First-principles data

orthorhombic Ba2Bi2Zn (space group Ibam, #72)
functional: r2SCAN+rVV10 with HSE06 band edges
p-type Fermi-level pinning energy relative to the valence band maximum: -0.48 eV
n-type pinning energy below the conduction band minimum: 0.10 eV

ferroelectric LiNbO3 (space group R3c), N on O's site, in the growth that favours it most
functional: r2SCAN with HSE06 band edges
ΔEf(q = +3) with the Fermi energy at the VBM: -3.68 eV
ΔEf(q = +2) with the Fermi energy at the VBM: -1.77 eV
ΔEf(q = 0) with the Fermi energy at the VBM: 2.88 eV
ΔEf(q = -1) with the Fermi energy at the VBM: 4.90 eV

orthorhombic Mg2OSe (space group Pmmn, #59), (100) face, Mg2OSe termination above Mg2OSe, from the bulk band edges
functional: HSE06 hybrid DFT
E_vac − E_CBM: 1.95 eV

Mg5SeS4 (space group I4/mmm), (112) surface, ending in MgSe over MgS, from the bulk band edges
functional: r2SCAN meta-GGA
valence band maximum below the vacuum level: 5.58 eV

Hf2N2S (space group P-3m1), Hf vacancy
functional: r2SCAN with HSE06 band edges
number of unpaired spins in charge state -3: 1
number of unpaired spins in charge state -4: 0.00

tetragonal strontium titanate, Co_i migration, q=+3, unpaired electrons: 2
functional: RPA+ on HSE06's orbitals
remark: If the spin changes on the way, to 4 unpaired electrons, the barrier in HSE06 could be as low as 1.76 eV; this method missed its lab check
barrier to long-range migration in 3D: 1.94 eV

orthorhombic BCoMo (space group Pnma, #62), (100) face, a half layer of Mo termination above Mo
functional: r2SCAN meta-GGA
E_vac − EF: 4.01 eV

tetragonal Nb5Ru4Si4 (space group I4/m, #87)
functional: r2SCAN meta-GGA
nearest-neighbour Ru–Si distance: 2.41 angstrom
nearest-neighbour Nb–Si distance: 2.64 angstrom

orthorhombic HfN2Ti2 (space group Immm, #71), (103) face, Ti termination above HfN2
functional: r2SCAN meta-GGA
E_vac − EF: 3.23 eV

tetragonal ErSiTi (space group P4/nmm, #129), (101) face, a half layer of Si termination above Ti
functional: r2SCAN meta-GGA
directionally averaged tensile surface stress: 0.7 N/m

cotunnite-type calcium hydride, silver dopant on a calcium site (Ag_Ca)
functional: r2SCAN with HSE06 band edges
remark: further charges may be stable
(3+/+) thermodynamic transition level above the valence band edge: 1.35 eV
(3+/+) thermodynamic transition level below the conduction band edge: 2.71 eV
(+/-) thermodynamic transition level above the valence band edge: 1.66 eV
(+/-) thermodynamic transition level below the conduction band edge: 2.39 eV

B20 cobalt monosilicide (space group P213, #198), single zinc impurity atom
functional: r2SCAN meta-GGA
remark: it replaces Si; with a chemical potential of -0.96 eV for the replaced atom
solution energy relative to the elemental solute: 0.28 eV

orthorhombic strontium indium sulfide (SrIn2S4) (space group Fddd, #70), sulfur-on-indium antisite defect (S_In), Wyckoff site 32h, x = 0.09, y = 0, z = 0.95, growth conditions giving the lowest defect formation energy
functional: r2SCAN+rVV10 with HSE06 band edges
defect formation energy at mid-gap: 1.56 eV

tetragonal Au3BaGe (space group P4/nmm, #129), (201) face, Ge termination above Au
functional: r2SCAN meta-GGA
surface formation energy: 0.55 J/m2

Mg2B2O5 (space group P-1), (10-2) surface, ending in O over O and Mg2B2O
functional: r2SCAN meta-GGA
calculated E_gap at the surface: 4.96 eV

cubic CdMg3Te4 (space group P-43m, #215), Te_i migration, path: the easiest
functional: HSE06 on a learned potential's paths
diffusion energy barrier: 0.33 eV